hydrogen interstitial (H_i) in a-In-Ga-Zn-O with In:Ga:Zn = 1:2:1 (q = -1, hydroxyl with O–Ga = 1.95 Å and O–In = 2.14 Å, next O at 1.55 Å from H) was studied in DFT-r2SCAN (remark: a learned potential made the glass; this method's wavenumbers just missed their lab check), where its harmonic O–H stretch wavenumber equals 2893 1/cm, its oxygen–hydrogen bond length equals 1.008 Å and its Q_B(H) equals 0.64 e.
The reaction Ru(acac)2(CO)2 → Ru(acac)2(CO)* + CO* (Ru(acac)2(CO)2 = bis(acetylacetonato)dicarbonylruthenium) at a full inhibitor layer of aniline (bound by aniline → C6H6N* + ½ H2; 1.9 per nm²) on clean Ru(0001) (10 Pa gas pressure, 1.57 nm² cell) was studied in transition-state theory on rev-vdW-DF2//r²SCAN+rVV10 (remark: not checked against measurements; with estimated vibrations), where its Arrhenius E_a of the reaction from the adsorbed state at 250 °C equals 0.22 eV, its log10(k/s⁻¹) from the adsorbed state at 250 °C equals 10.9, its log10(k_−1/s⁻¹) for the reverse step at 250 °C equals 10.0 and its log₁₀ of the forward reaction rate per surface site (s⁻¹) at 250 °C, back reaction ignored equals 4.1.
A complex of Hf at the Si position and an O vacancy defect in quartz (SiO2) (space group No. 154) (spin state with total moment 0 μB for defect charge +2 and 1 μB for defect charge +1, metastable form of the defect at charge +1) was studied in DFT-HSE06 (remark: it has rearranged away from the named sites; one charge is never the lowest (negative U); an unsure charge correction), where its configuration coordinate displacement ΔQ for the +2/+1 transition equals 23.66 amu^½ Å and its ΔR_max between charge states +2 and +1 equals 1.69 Å.
Within CCSD(T)//ωB97X-D3(BJ), gaseous WF5Cl (name: chloropentafluorotungsten) (remark: not checked against measurements) is found to have an IE_v of 12.92 eV, an adiabatic ionisation energy of 11.64 eV, a vertical electron affinity of 3.06 eV, an electron affinity E(optimized neutral) − E(optimized anion) of 3.50 eV and a negative-ion vertical detachment energy of 3.87 eV.
CHNH adsorbed on Ir(111) was studied in rev-vdW-DF2 (remark: this method missed its lab check), where its formation energy relative to CH4(g), NH3(g) and H2(g) equals 0.83 eV.
Within ωB97X-D3(BJ), gaseous Ni(CO)2(PH3)⁺ (doublet, cation of: dicarbonyl(phosphine)nickel) is found to have a Ni partial atomic charge (Hirshfeld) of 0.19 e, a lowest sum of C and O Hirshfeld charges within one carbonyl ligand of 0.19 e, a most positive Hirshfeld charge on a single CO ligand of 0.22 e, a total Hirshfeld charge q of the PH3 moiety of 0.41 e, a Hirshfeld spin population ρ_spin(Ni) of 0.91 and a lowest spin population on any one carbonyl ligand from Hirshfeld analysis of 0.02.
Within DFT-r2SCAN, a vacancy of C in 4H-SiC (space group P63mc) (4H polytype, charge +2, on the C site with 4 Si at 1.89 Å, atom: Si with 3 C at 1.85 Å, 2.0 Å from the defect) (remark: the vacancy's electrons may be shared out unevenly) is found to have a ground-state q_Bader(Si) of 2.22 e and a change in Si Bader charge relative to the perfect crystal of -0.51 e.
An O atom (neighbours Ga at 1.86 Å (which has 4 O), Zn at 1.97 Å (4 O), In at 2.06 Å (5 O)) in amorphous In-Ga-Zn oxide (In:Ga:Zn = 1:1:4) (defect-free, quenched sample 1, 1 eV broadening, energy scale calibrated to ZnO's measured peak) was studied in LAK with a full core hole on r²SCAN geometries (remark: not checked against measurements; a learned potential made the glass), where its maximum cross-section σ_max of the 1st of 3 O K-edge absorption peaks equals 1.03 Mb, its O K-edge absorption cross section at the 2nd of 3 peaks equals 0.85 Mb and its O K-edge XANES peak cross-section (peak 3 of 3) equals 0.42 Mb.
the gas-phase dissociative electron attachment e⁻ + SiH2(OEt)2 → SiH2(OEt) + OEt⁻ was studied in ωB97M-V//ωB97X-D3(BJ) (remark: not checked against measurements), where its 0 K thermochemical threshold energy equals 3.46 eV.
Within DFT-HSE06, Ru on C's site in C (space group Fd-3m) (in its lowest form at each charge) is found to have a defect relaxation volume for q = 0 of 12.0 Å3, a rate of change of formation energy with (001) in-plane biaxial tensile strain at charge 0 of -619 meV/% and a slope of defect formation energy vs. axial tensile strain, uniaxial stress in the [110] direction, q = 0 of -307 meV/%.
Within r²SCAN+rVV10 with HSE06 band edges, P at the In position in ordered In0.75Al0.25As (space group No. 215) (ordered phase of the alloy) (remark: such peaks were too low in GaN) is found to have a photoluminescence peak energy for radiative recombination of a valence-band hole with the defect in charge state +1 of 0.39 eV.
gaseous InMe(NiPr2)⁺ (singlet, cation of: (diisopropylamido)(methyl)indium) was studied in ωB97X-D3(BJ), where its central atom–ligand distance d(In–C) equals 2.072 Å, its distance between the indium and nitrogen atoms equals 1.936 Å and its θ_C-In-N equals 180 °.
Within DFT-r2SCAN, NbLiO3 (space group No. 161) (LiNbO3-type, equibiaxial tensile strain in the (10-10) plane, relaxed along the plane normal) (remark: on a coarse k-mesh that may miss the band edges) is found to have a bandgap at the r2SCAN peak stress of 3.85 eV.
Within RPBE on rescaled r²SCAN geometries, a freestanding 0.47-nm-diameter nanowire oriented along the [010] direction of Ni2Si (space group No. 62) (6 atoms per unit cell, composition Ni4Si2) (remark: this method missed its lab check on elements' work functions) is found to have a work function Φ of 4.10 eV.
Within detailed balance with unit sticking on optB88-vdW//rev-vdW-DF2, Si(CH3)3(N(CH3)2) adsorbed on Mo(110) (remark: the same calculation in rev-vdW-DF2 missed its lab check on binding energies) is found to have a log10 k_des (s⁻¹) at 200 °C of 6.2, a log10 k_des (s⁻¹) at 300 °C of 8.3 and a log10 k_des (s⁻¹) at 400 °C of 9.8.
Within rev-vdW-DF2, chlorine atom replacing sulfur in a free-standing 1T-HfS2 monolayer (remark: a shallow level, mostly set by the cell's size; depends on the cell's size; such values missed their lab check) is found to have a (1+/0) level relative to the valence band maximum of 1.00 eV, a (1+/0) level's depth below the conduction band minimum of 0.23 eV and an ε(+1/0) − E_vac of -5.52 eV.